DFT results

r²SCAN gives tetragonal CoLaSi3 (#107) a bulk resistivity times mean free path along the axis where the product is largest of 18.9 ×10⁻¹⁶ Ω m².
r²SCAN predicts that hexagonal SnZrScC (#186) has a bulk resistivity times mean free path along the axis where the product is largest of 291 ×10⁻¹⁶ Ω m².
r²SCAN+rVV10 predicts that Sr2Pd3Sb2 (P21/c) has a bulk resistivity times mean free path along the axis where the product is largest of 161 ×10⁻¹⁶ Ω m².
r²SCAN gives orthorhombic MnMo5 (#65) a bulk resistivity times mean free path along the axis where the product is largest of 13.8 ×10⁻¹⁶ Ω m² and a transport spin polarization of -25 %.
r²SCAN predicts that monoclinic CuRhNi2 (#8) has a bulk resistivity times mean free path along the axis where the product is largest of 13.6 ×10⁻¹⁶ Ω m² and a transport spin polarization of 27 %.
r²SCAN predicts that RhPt2Zn5 (I4/mmm) has a bulk resistivity times mean free path along the axis where the product is largest of 13.7 ×10⁻¹⁶ Ω m².
r²SCAN+rVV10 gives monoclinic BiY6Sb3Te2 (#12) a bulk resistivity times mean free path along the axis where the product is largest of 28.0 ×10⁻¹⁶ Ω m².
r²SCAN predicts that tetragonal Zr4SiAs (#124) has a bulk resistivity times mean free path along the axis where the product is largest of 63.2 ×10⁻¹⁶ Ω m².
r²SCAN gives CdAl3(BO3)4 (R32) a bulk resistivity times mean free path along the axis where the product is largest of 728 ×10⁻¹⁶ Ω m² and a transport spin polarization of -100 %.
r²SCAN gives orthorhombic Al2Co (#70) a bulk resistivity times mean free path along the axis where the product is largest of 17.3 ×10⁻¹⁶ Ω m².
r²SCAN predicts that HT-TiTbGe has a bulk resistivity times mean free path along the axis where the product is largest of 55.7 ×10⁻¹⁶ Ω m² and a transport spin polarization of 57 %.
r²SCAN+rVV10 predicts that Y4SnTe3 (Cmmm) has a bulk resistivity times mean free path along the axis where the product is largest of 22.0 ×10⁻¹⁶ Ω m².